Relaxed structures from a DFT study of Pd on Hf's site at the coherent twin boundary through the cations on (111) in HfN (Fm-3m)

They can include metastable forms and reference structures, such as a clean host or a free molecule. Learned potentials proposed many of the starting structures, and made any amorphous part.

A guest at one site (Hf125N126Pd), relaxed in r2SCAN:
252
Lattice="9.6 0 0 -4.8 8.3139 0 0 0 36.7369" pbc="T T T"
Hf 1.6 0.924 1.235
Hf 4.799 0.93 1.243
Hf 8.001 0.93 1.243
Hf -0.005 3.691 1.243
Hf 3.205 3.691 1.243
Hf 6.4 3.695 1.238
Hf -1.606 6.464 1.243
Hf 1.6 6.466 1.23
Hf 4.806 6.464 1.243
N 0.004 1.845 2.549
N 3.196 1.845 2.549
N 6.4 1.845 2.539
N -1.598 4.62 2.539
N 1.6 4.612 2.531
N 4.798 4.62 2.539
N -3.2 7.395 2.549
N -0.006 7.394 2.531
N 3.206 7.394 2.531
Hf 4.81 2.777 3.844
Hf 7.99 2.777 3.844
Hf 0.006 5.546 3.834
Hf 3.194 5.546 3.834
Hf 6.4 5.531 3.844
Hf 1.6 8.307 3.834
Hf 0.002 0.001 3.852
Hf 3.198 0.001 3.852
Hf 1.6 2.769 3.852
N 1.6 6.466 5.109
N 1.6 0.924 5.17
N 4.79 0.936 5.17
N 8.01 0.936 5.17
N -0.005 3.681 5.17
N 3.205 3.681 5.17
N 6.4 3.695 5.18
N -1.615 6.469 5.17
N 4.815 6.469 5.17
Hf 1.6 4.661 6.425
Hf 0.037 7.369 6.425
Hf 3.163 7.369 6.425
Hf 0.034 1.828 6.516
Hf 3.166 1.828 6.516
Hf 6.4 1.847 6.467
Hf -1.6 4.619 6.467
Hf 4.8 4.619 6.467
Hf -3.2 7.429 6.516
N 6.4 0.001 7.726
N -1.579 2.759 7.737
N 4.779 2.759 7.737
N 1.6 2.869 7.665
N -0.001 5.542 7.726
N 3.201 5.542 7.726
N -3.2 5.567 7.737
N -1.515 8.265 7.665
N 4.715 8.265 7.665
Hf 4.795 0.882 9.106
Hf 8.005 0.882 9.106
Hf 0.038 3.711 9.106
Hf 3.162 3.711 9.106
Hf 6.4 3.695 9.121
Hf -1.567 6.491 9.106
Hf 1.6 6.466 9.117
Hf 4.767 6.491 9.106
Pd 1.6 0.924 9.596
N -1.575 2.757 10.493
N 4.775 2.757 10.493
N 0.002 5.544 10.508
N 3.198 5.544 10.508
N -3.2 5.572 10.493
N 1.6 8.312 10.508
N 1.6 2.947 10.55
N -1.448 8.226 10.55
N 4.648 8.226 10.55
Hf 0.009 1.842 11.743
Hf 3.191 1.842 11.743
Hf -3.2 7.401 11.743
Hf 6.4 1.841 11.777
Hf -1.594 4.622 11.777
Hf 4.794 4.622 11.777
Hf 1.6 4.667 11.831
Hf 0.042 7.366 11.831
Hf 3.158 7.366 11.831
N 1.6 0.924 13.051
N 4.78 0.944 13.066
N 8.02 0.944 13.066
N -0.008 3.667 13.066
N 3.208 3.667 13.066
N 6.4 3.695 13.053
N -1.628 6.474 13.066
N 1.6 6.466 13.124
N 4.828 6.474 13.066
Hf 0 0 14.39
Hf 3.2 0 14.39
Hf 1.6 2.771 14.39
Hf 4.817 2.781 14.4
Hf 7.983 2.781 14.4
Hf 0.007 5.547 14.397
Hf 3.193 5.547 14.397
Hf 6.4 5.523 14.4
Hf 1.6 8.306 14.397
N 0.005 1.845 15.692
N 3.195 1.845 15.692
N 6.4 1.84 15.706
N -1.593 4.623 15.706
N 1.6 4.616 15.719
N 4.793 4.623 15.706
N -3.2 7.395 15.692
N -0.002 7.391 15.719
N 3.202 7.391 15.719
Hf 1.6 0.924 17.016
Hf 4.798 0.934 17.001
Hf 8.002 0.934 17.001
Hf -0.007 3.688 17.001
Hf 3.207 3.688 17.001
Hf 6.4 3.695 17.002
Hf -1.61 6.463 17.001
Hf 1.6 6.466 17.014
Hf 4.81 6.463 17.001
N 1.6 2.779 18.306
N 4.803 2.773 18.318
N 7.997 2.773 18.318
N 0.001 5.543 18.305
N 3.199 5.543 18.305
N 6.4 5.539 18.318
N -1.593 8.31 18.306
N 1.6 8.312 18.305
N 4.793 8.31 18.306
Hf 0.006 1.844 19.614
Hf 3.194 1.844 19.614
Hf 6.4 1.841 19.617
Hf -1.595 4.622 19.617
Hf 1.6 4.618 19.621
Hf 4.795 4.622 19.617
Hf -3.2 7.397 19.614
Hf -0.001 7.391 19.621
Hf 3.201 7.391 19.621
N 1.6 0.924 20.926
N 4.798 0.928 20.915
N 8.002 0.928 20.915
N -0.003 3.691 20.915
N 3.203 3.691 20.915
N 6.4 3.695 20.908
N -1.605 6.466 20.915
N 1.6 6.466 20.912
N 4.805 6.466 20.915
Hf 1.6 2.78 22.218
Hf 4.803 2.773 22.223
Hf 7.997 2.773 22.223
Hf 0.002 5.544 22.221
Hf 3.198 5.544 22.221
Hf 6.4 5.539 22.223
Hf -1.592 8.309 22.218
Hf 1.6 8.311 22.221
Hf 4.792 8.309 22.218
N 0.005 1.845 23.548
N 3.195 1.845 23.548
N 6.4 1.843 23.548
N -1.596 4.621 23.548
N 4.796 4.621 23.548
N -3.2 7.396 23.548
N 1.6 4.614 23.553
N -0.004 7.392 23.553
N 3.204 7.392 23.553
Hf 1.6 0.924 24.846
Hf 4.803 0.925 24.841
Hf 7.997 0.925 24.841
Hf -0.003 3.697 24.841
Hf 3.203 3.697 24.841
Hf 6.4 3.695 24.833
Hf -1.6 6.463 24.841
Hf 1.6 6.466 24.83
Hf 4.8 6.463 24.841
N -1.601 2.772 26.102
N 1.6 2.773 26.099
N 4.801 2.772 26.102
N -3.2 5.541 26.102
N 0.001 5.543 26.102
N 3.199 5.543 26.102
N -1.598 8.313 26.099
N 1.6 8.313 26.102
N 4.798 8.313 26.099
Hf 0 1.848 27.491
Hf 3.201 1.848 27.491
Hf 6.4 1.847 27.491
Hf -1.6 4.619 27.491
Hf 1.6 4.62 27.491
Hf 4.8 4.619 27.491
Hf -3.2 7.39 27.491
Hf 0.001 7.389 27.491
Hf 3.199 7.389 27.491
N 0 0 28.882
N 3.2 0 28.882
N 6.4 0 28.881
N -1.601 2.772 28.881
N 1.6 2.772 28.882
N 4.801 2.772 28.881
N -3.2 5.542 28.881
N 0 5.542 28.881
N 3.2 5.542 28.881
Hf 1.6 0.924 30.137
Hf 4.802 0.925 30.137
Hf 7.998 0.925 30.137
Hf -0.002 3.696 30.137
Hf 3.202 3.696 30.137
Hf 6.4 3.695 30.142
Hf -1.6 6.464 30.137
Hf 1.6 6.466 30.14
Hf 4.8 6.464 30.137
N 0.002 1.846 31.43
N 3.198 1.846 31.43
N 6.4 1.846 31.432
N -1.599 4.619 31.432
N 1.6 4.617 31.427
N 4.799 4.619 31.432
N -3.2 7.392 31.43
N -0.002 7.391 31.427
N 3.202 7.391 31.427
Hf -1.6 2.771 32.761
Hf 1.6 2.774 32.764
Hf 4.8 2.771 32.761
Hf -3.2 5.543 32.761
Hf 0.001 5.543 32.762
Hf 3.199 5.543 32.762
Hf -1.597 8.312 32.764
Hf 1.6 8.312 32.762
Hf 4.797 8.312 32.764
N 1.6 0.924 34.061
N 4.8 0.926 34.065
N 8 0.926 34.065
N -0.002 3.693 34.065
N 3.202 3.693 34.065
N 6.4 3.695 34.068
N -1.602 6.465 34.065
N 1.6 6.466 34.067
N 4.802 6.465 34.065
Hf 0.002 1.846 35.362
Hf 3.198 1.846 35.362
Hf 6.4 1.844 35.362
Hf -1.597 4.621 35.362
Hf 1.6 4.617 35.356
Hf 4.797 4.621 35.362
Hf -3.2 7.392 35.362
Hf -0.002 7.391 35.356
Hf 3.202 7.391 35.356
N 6.4 0 36.67
N -1.601 2.772 36.664
N 1.6 2.776 36.672
N 4.801 2.772 36.664
N -3.2 5.542 36.664
N 0 5.543 36.67
N 3.2 5.543 36.67
N -1.596 8.312 36.672
N 4.796 8.312 36.672

A guest at one site (Hf125N126Pd), relaxed in r2SCAN:
252
Lattice="9.6 0 0 -4.8 8.3139 0 0 0 36.7369" pbc="T T T"
Pd 1.6 0.924 0.684
Hf 1.6 6.466 1.212
Hf 4.74 0.929 1.27
Hf 8.06 0.929 1.27
Hf 0.025 3.641 1.27
Hf 3.175 3.641 1.27
Hf 6.4 3.695 1.265
Hf -1.635 6.515 1.27
Hf 4.835 6.515 1.27
N 6.4 1.825 2.519
N -1.58 4.63 2.519
N 1.6 4.628 2.546
N 4.78 4.63 2.519
N 0.008 7.385 2.546
N 3.192 7.385 2.546
N -0.073 1.889 2.648
N 3.273 1.889 2.648
N -3.2 7.306 2.648
Hf 0.029 0.017 3.805
Hf 3.171 0.017 3.805
Hf 6.4 0.008 3.848
Hf 1.6 2.738 3.805
Hf -0.007 5.538 3.848
Hf 3.207 5.538 3.848
Hf 4.865 2.809 3.897
Hf 7.935 2.809 3.897
Hf 6.4 5.468 3.897
N 1.6 0.924 5.187
N 4.781 0.913 5.181
N 8.019 0.913 5.181
N 0.019 3.684 5.181
N 3.181 3.684 5.181
N -1.6 6.489 5.181
N 1.6 6.466 5.174
N 4.8 6.489 5.181
N 6.4 3.695 5.267
Hf -0.004 1.85 6.487
Hf 3.204 1.85 6.487
Hf 6.4 1.86 6.48
Hf -1.611 4.613 6.48
Hf 1.6 4.63 6.489
Hf 4.811 4.613 6.48
Hf -3.2 7.386 6.487
Hf 0.01 7.384 6.489
Hf 3.19 7.384 6.489
N 0.001 0.001 7.728
N 3.199 0.001 7.728
N 6.4 0.003 7.736
N -1.598 2.77 7.745
N 1.6 2.77 7.728
N 4.798 2.77 7.745
N -3.2 5.545 7.745
N -0.002 5.541 7.736
N 3.202 5.541 7.736
Hf 1.6 0.924 9.125
Hf 4.799 0.922 9.125
Hf 8.001 0.922 9.125
Hf 0.002 3.695 9.125
Hf 3.198 3.695 9.125
Hf 6.4 3.695 9.135
Hf -1.599 6.468 9.125
Hf 1.6 6.466 9.129
Hf 4.799 6.468 9.125
N -1.598 2.77 10.518
N 1.6 2.773 10.514
N 4.798 2.77 10.518
N -3.2 5.545 10.518
N 0.001 5.543 10.516
N 3.199 5.543 10.516
N -1.598 8.313 10.514
N 1.6 8.313 10.516
N 4.798 8.313 10.514
Hf 0.001 1.847 11.778
Hf 3.199 1.847 11.778
Hf 6.4 1.846 11.779
Hf -1.599 4.62 11.779
Hf 1.6 4.62 11.787
Hf 4.799 4.62 11.779
Hf -3.2 7.392 11.778
Hf 0.001 7.39 11.787
Hf 3.199 7.39 11.787
N 1.6 0.924 13.068
N 4.801 0.927 13.068
N 7.999 0.927 13.068
N -0.003 3.694 13.068
N 3.203 3.694 13.068
N 6.4 3.695 13.068
N -1.603 6.464 13.068
N 1.6 6.466 13.068
N 4.803 6.464 13.068
Hf 0 0 14.394
Hf 3.2 0 14.394
Hf -1.599 2.771 14.397
Hf 1.6 2.772 14.394
Hf 4.799 2.771 14.397
Hf -3.2 5.543 14.397
Hf 0.003 5.544 14.396
Hf 3.197 5.544 14.396
Hf 1.6 8.31 14.396
N 0.001 1.847 15.703
N 3.199 1.847 15.703
N 6.4 1.847 15.7
N -1.6 4.619 15.7
N 1.6 4.617 15.705
N 4.8 4.619 15.7
N -3.2 7.391 15.703
N -0.002 7.391 15.705
N 3.202 7.391 15.705
Hf 1.6 0.924 16.999
Hf 4.802 0.925 16.999
Hf 7.998 0.925 16.999
Hf -0.002 3.696 16.999
Hf 3.202 3.696 16.999
Hf 6.4 3.695 16.999
Hf -1.6 6.464 16.999
Hf 1.6 6.466 16.997
Hf 4.8 6.464 16.999
N 0 0 18.304
N 3.2 0 18.304
N -1.6 2.771 18.307
N 1.6 2.772 18.304
N 4.8 2.771 18.307
N -3.2 5.543 18.307
N 0.001 5.543 18.307
N 3.199 5.543 18.307
N 1.6 8.312 18.307
Hf 0.001 1.847 19.612
Hf 3.199 1.847 19.612
Hf 6.4 1.849 19.612
Hf -1.601 4.618 19.612
Hf 1.6 4.617 19.613
Hf 4.801 4.618 19.612
Hf -3.2 7.392 19.612
Hf -0.002 7.391 19.613
Hf 3.202 7.391 19.613
N 1.6 0.924 20.911
N 4.801 0.924 20.91
N 7.999 0.924 20.91
N -0.001 3.696 20.91
N 3.201 3.696 20.91
N 6.4 3.695 20.91
N -1.6 6.465 20.91
N 1.6 6.466 20.909
N 4.8 6.465 20.91
Hf 0 0 22.216
Hf 3.2 0 22.216
Hf 6.4 -0.001 22.217
Hf -1.6 2.771 22.215
Hf 1.6 2.771 22.216
Hf 4.8 2.771 22.215
Hf -3.2 5.543 22.215
Hf 0 5.543 22.217
Hf 3.2 5.543 22.217
N 0 1.848 23.543
N 3.2 1.848 23.543
N 6.4 1.848 23.543
N -1.6 4.619 23.543
N 1.6 4.619 23.544
N 4.801 4.619 23.543
N -3.2 7.39 23.543
N 0 7.39 23.544
N 3.2 7.39 23.544
Hf 1.6 0.924 24.83
Hf 4.8 0.925 24.832
Hf 8 0.925 24.832
Hf -0.001 3.695 24.832
Hf 3.201 3.695 24.832
Hf 6.4 3.695 24.833
Hf -1.601 6.466 24.832
Hf 1.6 6.466 24.831
Hf 4.801 6.466 24.832
N 0 0 26.096
N 3.2 0 26.096
N -1.598 2.77 26.094
N 1.6 2.772 26.096
N 4.798 2.77 26.094
N -3.2 5.544 26.094
N 0.002 5.544 26.095
N 3.198 5.544 26.095
N 1.6 8.312 26.095
Hf 0.001 1.847 27.484
Hf 3.199 1.847 27.484
Hf 6.4 1.848 27.485
Hf -1.6 4.619 27.485
Hf 1.6 4.618 27.485
Hf 4.8 4.619 27.485
Hf -3.2 7.391 27.484
Hf -0.001 7.39 27.485
Hf 3.201 7.39 27.485
N 6.4 0.002 28.876
N 1.6 2.774 28.876
N 4.804 2.773 28.868
N 7.996 2.773 28.868
N -0.002 5.542 28.876
N 3.202 5.542 28.876
N 6.4 5.538 28.868
N -1.598 8.312 28.876
N 4.798 8.312 28.876
Hf 1.6 0.924 30.124
Hf 4.799 0.934 30.127
Hf 8.001 0.934 30.127
Hf -0.008 3.69 30.127
Hf 3.208 3.69 30.127
Hf 6.4 3.695 30.149
Hf -1.609 6.462 30.127
Hf 1.6 6.466 30.11
Hf 4.809 6.462 30.127
N 0.003 1.846 31.43
N 3.197 1.846 31.43
N 6.4 1.835 31.414
N -1.589 4.625 31.414
N 1.6 4.623 31.411
N 4.789 4.625 31.414
N -3.2 7.393 31.43
N 0.004 7.388 31.411
N 3.196 7.388 31.411
Hf 4.816 2.781 32.747
Hf 7.984 2.781 32.747
Hf 6.4 5.524 32.747
Hf 0 0 32.76
Hf 3.2 0 32.76
Hf 6.4 0.008 32.757
Hf 1.6 2.771 32.76
Hf -0.007 5.539 32.757
Hf 3.207 5.539 32.757
N 1.6 6.466 33.999
N 1.6 0.924 34.07
N 4.778 0.938 34.068
N 8.022 0.938 34.068
N -0.001 3.669 34.068
N 3.201 3.669 34.068
N 6.4 3.695 34.086
N -1.623 6.479 34.068
N 4.823 6.479 34.068
Hf 1.6 4.67 35.292
Hf 0.044 7.365 35.292
Hf 3.156 7.365 35.292
Hf -0.003 1.849 35.371
Hf 3.203 1.849 35.371
Hf 6.4 1.831 35.36
Hf -1.586 4.627 35.36
Hf 4.786 4.627 35.36
Hf -3.2 7.386 35.371
N 1.6 2.97 36.604
N -1.428 8.214 36.604
N 4.628 8.214 36.604
N 6.4 0.012 36.686
N -1.598 2.77 36.678
N 4.798 2.77 36.678
N -3.2 5.545 36.678
N -0.01 5.537 36.686
N 3.21 5.537 36.686
